DFT results

- MnS2 in R-3m: rev-vdW-DF2 net moment 0.93 μB per atom